Computed values

Compound	Space group	System	Functional	Electron affinity [eV]
Al2Ga2NP3(11-20) surface	R3m	film thickness 7.3 Å	HISS	3.62